Calculated properties

Task: estimate the optB88-vdW//rev-vdW-DF2 result for the reaction TaH2(Cp)* → TaH(Cp)* + H* on N-terminated ε-TaN(10-11) (remark: this method puts whole depositions too far uphill).
Answer: reaction energy at infinite separation of the adsorbed species -0.02 eV

Q: What does r²SCAN+rVV10 give for a wurtzite Al0.67Sc0.33N(0001) film sandwiched between Ru-terminated RuAl(001) electrodes under short-circuit conditions (thickness 8 cation layers, zigzag-chain ordering of the minority cation, RuAl in the CsCl structure strained to the film's in-plane lattice, single domain, abrupt interfaces) (remark: the same calculation in HSE06 missed its lab check; the electrode is strained by up to 5.5%)?
A: The EC − EF at the interface that the polarisation points away from is 1.42 eV, the Schottky barrier for electrons ΦBn (P toward the contact) is 0.78 eV, the EF − EV at the interface that the polarisation points away from is 1.73 eV and the hole Schottky barrier height with polarization pointing toward the interface is 2.37 eV.

Q: What does LAK on r²SCAN geometries give for an In atom (bonded to 5 O at 2.05 to 2.18 Å) in am-In2O3 (pristine, quenched model 3) (remark: such values missed their lab check, which had only other elements; a learned potential made the glass; the sign means little, as η is near 1)?
A: The C_Q (e²qQ/h) of ¹¹⁵In is 121 MHz.

Task: estimate the harmonic transition-state theory on rev-vdW-DF2 result for Cu(C2H5)(ads) → Cu(ads) + C2H5(ads) on Cu(111) (remark: this method missed its lab check on barriers).
Answer: 200 °C forward rate constant, log10(k/s⁻¹) 6.5, 300 °C forward rate constant, log10(k/s⁻¹) 7.5, 400 °C forward rate constant, log10(k/s⁻¹) 8.1 and base-10 logarithm of the per-site reverse rate constant in s⁻¹ at 300 °C and unit coverages 10.8

Q: What does B2GP-PLYP-D3(BJ)//ωB97X-D3(BJ) give for formation of rearranged RuH2⁺ from RuH2(CO) by electron impact in the gas phase (other products: CO + 2e⁻) (remark: not checked against measurements)?
A: The thermodynamic energy threshold E_thr at 0 K is 10.07 eV.

Q: What does ωB97X-D3(BJ) give for gaseous RhCl(OH) (name: chloro(hydroxo)rhodium)?
A: The zero-point vibrational energy is 0.354 eV.

Q: What does optB88-vdW//r²SCAN+rVV10 give for (cyclopentadienyl)tris(dimethylamido)hafnium adsorbed on a full inhibitor layer of butylphosphonic acid (bound by BuPO3H2 → PC4H10O3* + ½ H2; 5.4 per nm²) on bare tungsten(110) (in-plane cell area 1.48 nm²) (remark: not checked against measurements)?
A: The molecular adsorption energy (negative if bound) is -0.91 eV.

Q: What does PBEsol on HSE06 geometries give for a nearest-neighbor B(Si)–Co(i) pair in diamond cubic Si (charge 0, spin 1, about C3v symmetry, nucleus: Si with 4 Si at 2.36 to 2.41 Å and 1 Co at 2.44 Å, 2.44 Å from the atom with the most spin, mean of 3 alike) (remark: the isotropic part lacks core polarization)?
A: The ²⁹Si Fermi contact term is -5.54 MHz and the anisotropic HF interaction constant b for ²⁹Si (defined by A∥ = a + 2b) is 1.89 MHz.

Task: estimate the r²SCAN with semicore states result for an In atom (bonded to 6 O at 2.09 to 2.41 Å) in amorphous In-Ga-Zn oxide (In:Ga:Zn = 2:1:1) (defect-free, quenched sample 3) (remark: such values missed their lab check, which had only other elements; a learned potential made the glass; the sign means little, as η is near 1).
Answer: C_Q (e²qQ/h) of ¹¹⁵In -207 MHz

Q: What does RPBE ΔSCF on r²SCAN+rVV10 geometries give for a C atom (bonded to 2 H, C and Al; C-C 1.53 Å, C-Al 1.97 Å) of intact adsorbed AlEt3 on Mo(110)-(2×1)-O (θ = 1/2, 3-fold hollow sites) (adsorbed at an areal density of 0.89/nm²) (remark: its lab check passed, but had no case like this; at best metastable, as a reacted form is lower)?
A: The carbon 1s electron binding energy below the Fermi level after calibration against a single experimental peak is 283.28 eV.

Task: estimate the HISS result for host-network oxygen near the interface of a-InGaZnO4 covered by a-SiO2 (1.3 Å into the amorphous InGaZnO4 from interface 1, total charge +1, reaction: O-H → H on another O, sought towards the channel's middle) (remark: one path at one site in one model; may include a change elsewhere in the stack; not checked against measurements).
Answer: Ea (forward) 0.85 eV, activation energy for the reverse reaction, Ea,r 0.73 eV and reaction energy ΔEr (EFS − EIS) 0.12 eV

Task: estimate the r²SCAN+rVV10 result for layered hexagonal (held flat) AlN with Mg on 33.3% of the cation sites and V on 16.7% of the cation sites (stress-free, one quasi-random Al24Mg16V8N48 cell) (remark: not checked against measurements).
Answer: energy referenced to the wurtzite polymorph 32.0 meV per formula unit